Simulation summary

HSE06 on r²SCAN geometries predicts that an In atom (bonded to 5 O; 2.47 Å from the defect) at interstitial H (charge +1; as a hydroxyl; nearest metals In at 2.5 Å, Zn at 2.5 Å, Zn at 2.5 Å, Zn at 2.7 Å and In at 2.8 Å) in amorphous In-Ga-Zn oxide (In:Ga:Zn = 1:1:4) (remark: such values missed their lab check, which had only other elements; a learned potential made the glass; includes a lasting rearrangement of the glass) has a quadrupole coupling C_Q of ¹¹⁵In of 226 MHz.

rev-vdW-DF2//r²SCAN+rVV10 predicts that the reaction Ru(dmbd)(CO)3 → Ru(dmbd)(CO)2* + CO (Ru(dmbd)(CO)3 = tricarbonyl(2,3-dimethylbutadiene)ruthenium) on amorphous Si3N4 with surface densities of 4.3 NH2 and 4.3 NH per nm² (cell footprint 1.16 nm²) (remark: not checked against measurements; its edge-sharing tetrahedra may be unusually reactive; one patch of a glass that a learned potential made; the slab has a lower form) has a reaction energy (from the separated reactants to the adsorbed products) of 0.13 eV, a reaction energy (from the separated reactants to the separated products) of 0.27 eV and a desorption energy of the gaseous product of 0.13 eV.

HSE06 on r²SCAN geometries predicts that a Zn atom (bonded to 4 O at 1.93 to 2.15 Å) in non-crystalline InGaZnO4 (quenched structure 2, no defects) (remark: such values missed their lab check; a learned potential made the glass; the sign means little, as η is near 1) has a quadrupole coupling C_Q of ⁶⁷Zn of -24.9 MHz.

r²SCAN ΔSCF on r²SCAN+rVV10 geometries gives a C atom (in a molecule with no bond to the surface; bonded to 3 H and O; one of 3 alike) of intact adsorbed SiPh(OMe)3 on non-crystalline SiO2 carrying 4.1 Si-CH3 terminations per nm² of surface (coverage = 0.69/nm2) (remark: not checked against measurements; one small patch, and a learned potential made the glass) a core-level C 1s binding-energy shift (relative to C bonded to 3 H and O in gaseous SiPh(OMe)3) of -0.62 eV, an initial-state part of the C 1s shift (relative to C bonded to 3 H and O in gaseous SiPh(OMe)3) of -0.02 eV and a final-state (screening) part of the C 1s shift (relative to C bonded to 3 H and O in gaseous SiPh(OMe)3) of -0.60 eV.

rev-vdW-DF2 predicts that the reaction CNH2* → CNH* + H* on Ni/Si-terminated NiSi(111) (remark: not checked against measurements) has a reaction energy (each species adsorbed separately) of -0.24 eV.

optB88-vdW//rev-vdW-DF2 gives the reaction Mo(N(CH3)2)4(g) + Si2H6(g) → MoSi2(s) + 4 HN(CH3)2(g) + H2(g) (remark: this method missed its lab check, putting depositions too far uphill) an electronic reaction energy of -2.82 eV, a reaction free energy with each gas at 1 bar (200 °C) of -4.38 eV, a reaction free energy with each gas at 1 bar (300 °C) of -4.76 eV and a reaction free energy with each gas at 1 bar (400 °C) of -5.13 eV.

ωB97M-V/SMD//B3LYP-D4 gives HO2⁻-induced Si–O scission in Si(OH)3-OSi(OH)3 (a cluster mimicking SiO2) in aqueous medium via a pathway that preserves the reagent's O–O bond (3 additional explicit H₂O, etchant at 1 mol L⁻¹, associative reaction path) (remark: this method missed its lab check) a gas-phase electronic part of the Gibbs energy barrier at 25 °C of 52.8 kJ/mol, a continuum solvation part of the Gibbs energy barrier at 25 °C of 1.5 kJ/mol, a zero-point part of the Gibbs energy barrier at 25 °C of 1.0 kJ/mol, a thermal enthalpy part of the Gibbs energy barrier at 25 °C of -2.7 kJ/mol and an entropic (-TΔS) part of the Gibbs energy barrier at 25 °C of 6.1 kJ/mol.

binary-encounter-Bethe (BEB) theory on Hartree-Fock orbitals with an ωB97M-V threshold gives gaseous RuHCl3 (name: trichlorohydridoruthenium) (remark: not checked against measurements; Hartree-Fock's electronic state may differ from DFT's; a ground state's spin is unsure) a total electron-impact ionization cross section at 10 eV of 0.0658 Å², a total electron-impact ionization cross section at 12 eV of 0.549 Å², a total electron-impact ionization cross section at 15 eV of 1.74 Å², a total electron-impact ionization cross section at 20 eV of 5.06 Å², a total electron-impact ionization cross section at 30 eV of 9.56 Å² and a total electron-impact ionization cross section at 50 eV of 13.3 Å².

scalar-relativistic CCSD(T) predicts that an isolated neutral O–Ni atom pair (lowest-lying state found, measured from the free-atom dissociation limit) (remark: not checked against measurements) has an interaction energy (0.125 Å apart) of 10765.4 eV, an interaction energy (0.15 Å apart) of 7771.8 eV, an interaction energy (0.2 Å apart) of 4397.7 eV, an interaction energy (0.25 Å apart) of 2722.0 eV, an interaction energy (0.3 Å apart) of 1812.2 eV and an interaction energy (0.35 Å apart) of 1264.6 eV.

r²SCAN-D4//ωB97X-D3(BJ) gives the gas-phase dissociation BH(NMe3) → B(NMe3) + H (remark: not checked against measurements; a ground state's spin is unsure) a bond dissociation energy at 0 K of 3.45 eV.

r²SCAN + Kubo-Greenwood on PBEsol geometries predicts that Al randomly substituted for Hf in HfN (hafnium nitride) (Fm-3m) (c = 12.0/100 per lattice site, or 24% relative to Hf sites only, static ions, directional average) (remark: not checked against measurements) has a residual resistivity of 76.2 μΩ cm and a residual resistivity per defect concentration of 6.3 μΩ cm per % of sites.

optB88-vdW//r²SCAN+rVV10 gives the reaction O-H* + Ru(EtCp)2 → O-Ru(EtCp)* + EtCpH (Ru(EtCp)2 = bis(ethylcyclopentadienyl)ruthenium) on wz-CoO(0001) with 5.7 bridging OH nm⁻², as a model of the native oxide on cobalt (cell footprint 1.40 nm²) (remark: not checked against measurements; this method nearly closes the oxide's gap) a reaction energy (from the separated reactants to the adsorbed products) of -0.18 eV, a reaction energy (from the separated reactants to the separated products) of 0.74 eV and a desorption energy of the gaseous product of 0.91 eV.